Computed values

Q: What does HSE12 give for Cu3AsTe4 in I-42m?
A: The density of states within about 0.4 eV of the Fermi level is 0.074 states/eV per atom.